Ge1 O2 [C2/m], (0 0 1) surface, 19.6 Å thick film by r2SCAN meta-GGA (remark: doubtful: the cell isn't fully relaxed) => ionization energy 8.67 eV
Ag1 Cs1 S3 Te1 [P21/c], (0 0 1) surface, 8.2 Å thick film by GGA-PBEsol => ionization energy 5.06 eV
Ga1 Se2 [P-1], freestanding sheet, 4-layer-thick film by TASK => ionization energy 4.83 eV
Al2 As2 In1 N1, (11-20)-oriented film, approximately 8 Å thick, indexed in the unit cell of the ordered structure by HSE06 hybrid DFT (remark: doubtful: the k-points may have missed a band edge, or a crossing of bands) => ionization energy 5.76 eV
ordered In0.4Al0.6P0.4As0.6 [C2], (1 0 0) surface, 4.5 Å thick film by r2SCAN meta-GGA => ionization energy 4.96 eV
FrNa2AsS4 [I-42m], (100) surface, 10.8 Å film by GGA-PBEsol => ionization energy 5.55 eV
ordered Hg0.2Zn0.8Te [Imm2], (1 0 0) surface, 8.7 Å thick film by r2SCAN meta-GGA => ionization energy 5.40 eV
CsAuTe, (001) film, about 14 Å thick, with Na for the outermost Cs by GGA-PBEsol => ionization energy 4.47 eV
Br1 F2 K3 [Immm], (1 0 0) surface, 10.7 Å thick film by vdW-DF2 => ionization energy 5.19 eV
Hf1 Pt1 S6 Sn1 [P312], freestanding sheet, 1L by DFT-LDA => ionization energy 6.72 eV
Ba1 N1 O1 Y1 [Pca21], (1 0 0) surface, 7.1 Å thick film by GGA-PBEsol => ionization energy 2.62 eV
Pt2 S1 Se5 V1 [Cm], freestanding sheet, 1L by r2SCAN meta-GGA (remark: doubtful) => ionization energy 5.60 eV
Rb2ReI6 [Fm-3m], (111) surface, 13.0 Å film by DFT-LDA (remark: not the ground state) => ionization energy 5.45 eV
barite-type KBF4, (1 0 0) surface, 4.3 Å thick film by HISS => ionization energy 11.44 eV
Cd2SeTe [Pmn21], (100) surface, 6.7 Å film by DFT-LDA => ionization energy 5.62 eV
ordered HgS0.5Se0.5 [I-42d], (1 1 0) surface, 6.4 Å thick film by HSE06 hybrid DFT => ionization energy 5.91 eV
As3 Ba1 [P21/c], (0 1 0) surface, 7.8 Å thick film by HSE06 hybrid DFT => ionization energy 4.00 eV
Ba1 Mg1 S2 [Pnma], (0 0 1) surface, 6.9 Å thick film by GGA-PBEsol => ionization energy 5.82 eV
ZrTaN3 [Pnma], (001) surface, 12.0 Å film by r2SCAN meta-GGA => ionization energy 5.16 eV
F6 Li2 Zr1 [P-31m], (11-20) surface, 5.0 Å thick film by r²SCAN+D3(BJ)-ATM => ionization energy 9.11 eV
P2 S6 Ti1 [R3], freestanding sheet, 2-layer-thick film by HSEsol => ionization energy 7.03 eV
Ag1 Ca1 S3 Y1 [P21/m], (1 0 0) surface, 21.9 Å thick film by GGA-PBEsol => ionization energy 5.57 eV
As1 Ca2 H1 [P4/nmm], (1 0 0) surface, 6.5 Å thick film by SCAN+rVV10 => ionization energy 3.37 eV
ordered PbS0.2Te0.8 [C2/m], (0 1 0) surface, 9.0 Å thick film by BEEF-vdW => ionization energy 4.83 eV
Ge1 Hf1 O8 Ti2 [Immm], (0 0 1) surface, 9.8 Å thick film by r2SCAN meta-GGA => ionization energy 7.32 eV
chalcopyrite BeGeN2, (1 1 0) surface, 7.4 Å thick film by HSE06 hybrid DFT => ionization energy 6.63 eV
Cu2 Hf1 Rb2 Te4 [C2/m], (0 1 0) surface, 8.3 Å thick film by HSE06 hybrid DFT => ionization energy 4.36 eV
Al1 B2 Ga2 P5 [Cm], (0 1 0) surface, 3.5 Å thick film by GGA-PBEsol => ionization energy 5.63 eV
ordered Cs0.5K0.5C [Pnma], (0 1 0) surface, 5.9 Å thick film by SG4 => ionization energy 2.79 eV
Te2Se [P63mc], sheet, 1 layer by rVV10 (remark: doubtful) => ionization energy 5.88 eV
Gd2 Ge2 O7 [C2/m], (1 1 0) surface, 16.6 Å thick film by GGA-PBEsol => ionization energy 6.25 eV
CaF2 [Fm-3m], (311) surface, 6.5 Å film by DFT-LDA => ionization energy 8.42 eV; vs experiment: CaF2 (Fm-3m): ionisation energy = 11.96 eV (printed as work function, counted from valence band top)